Computed values

## Sc4AgCu (P4/mmm)
HSE results
density of states within about 0.2 eV of the Fermi energy: 0.685 states/eV per atom
spin polarization near the Fermi level: 1.71 %
highest spin magnetic moment among all atomic sites: 0.407 μ_B

## Hf2ZnIn, (110) slab, approximately 8 Å thick, with Mg on the outermost In sites
r²SCAN results
density of states within about 0.2 eV of the Fermi energy: 0.856 states/eV per atom